First-principles data

1. GaAlSb2 [P-4m2], Pd on Ga's site, an ordered alloy: r2SCAN+rVV10 (remark: the spin is unsure; a lower state may be missing) unpaired electrons (charge 0) 1, local moment on the Pd atom (charge 0, in its PAW sphere) 0.24 μB
2. rhombohedral LaAlO3 [R-3c], Li on La's site: r2SCAN meta-GGA unpaired electrons (charge 0) 0.0, unpaired electrons (charge -1) 1, unpaired electrons (charge -2) 0.0
3. GaSb-I, rhodium dopant on a gallium site: r2SCAN+rVV10 (remark: the spin is unsure; a lower state may be missing) unpaired electrons (charge 0) 0.0
4. ordered In0.25Al0.75As [P-43m], lanthanum dopant on an aluminum site, an ordered alloy: r2SCAN meta-GGA unpaired electrons (charge +1) 1, unpaired electrons (charge 0) 0.0
5. Zn4SeS3 [P-43m], Ce on Zn's site, an ordered alloy: r2SCAN meta-GGA (remark: the spin is unsure) unpaired electrons (charge +2) 0.0, unpaired electrons (charge +1) 1, unpaired electrons (charge 0) 2, local moment on the Ce atom (charge +1, in its PAW sphere) 0.95 μB, local moment on the Ce atom (charge 0, in its PAW sphere) 1.31 μB
6. polar orthorhombic ZrO2, interstitial iron: r2SCAN meta-GGA (remark: a lower state may be missing) unpaired electrons (charge +5) 3, unpaired electrons (charge +4) 2, unpaired electrons (charge +3) 1, unpaired electrons (charge +1) 3, unpaired electrons (charge -1) 1, unpaired electrons (charge -2) 0.0
7. ordered Mg0.75Cd0.25Te [P-43m], lead dopant on a cadmium site, an ordered alloy: r2SCAN+rVV10 unpaired electrons (charge +2) 0.0, unpaired electrons (charge +1) 1, unpaired electrons (charge 0) 0.0, local moment on the Pb atom (charge +1, in its PAW sphere) 0.08 μB
8. ordered Hf0.5Zr0.5O2 [P21], rhodium dopant on a hafnium site, an ordered alloy: r2SCAN meta-GGA (remark: the spin is unsure) unpaired electrons (charge -3) 0.0, unpaired electrons (charge -5) 0.0, local moment on the Rh atom (charge +3, in its PAW sphere) 0.60 μB, local moment on the Rh atom (charge +2, in its PAW sphere) 1.37 μB, local moment on the Rh atom (charge +1, in its PAW sphere) 1.10 μB, local moment on the Rh atom (charge 0, in its PAW sphere) 0.67 μB